Computed values

tetragonal B2NP (P-4m2), +1.5% biaxial strain in the (110) plane by GFN1-xTB (tight binding) (remark: without LO-TO splitting) => top zone-centre optical mode 925 cm⁻¹